According to DFT (PBEsol), ordered SrSe₀.₅Te₀.₅ (P4/mmm) has a heat of formation of -1.87 eV/atom. According to hybrid DFT (HSE06), KRbH₂F₄ (I422) has a heat of formation of -2.34 eV/atom. According to SevenNet-l3i5 (machine-learned potential), Y₂Ge₂O₇ (C2/m) has a heat of formation of -2.60 eV/atom. According to hybrid DFT (HSE06), MgAgAl (Cmcm) (remark: doubtful: it includes the strain energy of another functional's geometry) has a heat of formation of -0.11 eV/atom. At the MACE-MPA-0 (machine-learned potential) level, Mo₃Co (Pm-3n) shows a heat of formation of 0.05 eV/atom. According to rVV10, SrCaSc₂Sb₂O₂ (Pmm2) has a heat of formation of -2.10 eV/atom. At the DFT (r2SCAN) level, Y2MoNbSi2 (P-4m2) shows a heat of formation of -0.68 eV/atom. According to DFT (LDA), Sc₂SbSe (P-6m2) has a heat of formation of -1.40 eV/atom. At the DFT (PBEsol) level, PtAuAl₂ (Fm-3m) shows a heat of formation of -0.62 eV/atom. At the optB88-vdW level, Ag₃Au₃Zn₄ (C2/m) (remark: doubtful: it includes the strain energy of another functional's geometry) shows a heat of formation of -0.12 eV/atom. According to hybrid DFT (HSE06), Ir5Rh3 (P4/mmm) has a heat of formation of -0.01 eV/atom. According to DFT (PBEsol), B4As3P (Cm) has a heat of formation of -0.11 eV/atom. According to vdW-DF-cx, Mg₂Nb₂O₇ (C2/m) (remark: doubtful: it includes the strain energy of another functional's geometry) has a heat of formation of -2.94 eV/atom. At the DFT (PBEsol) level, Be₃Zn₅S₈ (P3m1) shows a heat of formation of -0.89 eV/atom. According to MS-PBEl, NbCd₂ (P6/mmm) has a heat of formation of 0.31 eV/atom. At the vdW-DF-cx level, CsRb₂InBr₄ (P2/m) shows a heat of formation of -1.68 eV/atom.